## unfunctionalized TiN(100), ordered monolayer of the amine C12H27N (R-NH2 → RNH2*, R = dodecyl), grafting density 4.48 molecules/nm², 2 per simulation cell
BEEF-vdW on rev-vdW-DF2 geometries results
remark: not checked against measurements
reaction energy per molecule (from the uncoated surface and the gas, negative if favourable): -1.32 eV
work function of the uncoated surface: 3.14 eV

## MoSi₂ film grown by thermal ALD from successive Mo(C₆H₆)₂, SiH₄ and H₂ exposures, in that order, on Si-terminated tetragonal-phase MoSi₂(112), doses: 10 Pa for 2 s then 100 Pa for 10 s then 100 Pa for 10 s, with 5 s purges
a mean-field microkinetic model on optB88-vdW//rev-vdW-DF2 (worse than guessing on published processes) results
remark: this model missed its lab check; the model has no sink for the precursor's carbon, so any that stays limits growth; saturation is unsure, as dense layers rebuild the surface; no growth of MoSi2, with solid SiC favoured; that may be false, as this functional puts deposition too far uphill; the lack of growth may be false, as a ligand can't leave in the model
net Mo growth per cycle (100 °C): 0.00 atoms/nm²
net Si growth per cycle (100 °C): 0.00 atoms/nm²

## dissociative electron attachment to gas-phase HfClBr₂ yielding HfBr₂⁻ + Cl
ωB97M-V//ωB97X-D3(BJ) results
remark: not checked against measurements
thermochemical threshold energy at 0 K: 3.70 eV

## otherwise H-covered Si(001)-2×1, reaction AsH3(g) → AsH2* + H* (dissociative adsorption) at neighbouring atoms of two dimers in one row (bare Si and bare Si), 2.36 nm² cell
r2SCAN+rVV10 results
length of the new As-Si bond in the product: 2.38 Å
length of the new H-Si bond in the product: 1.49 Å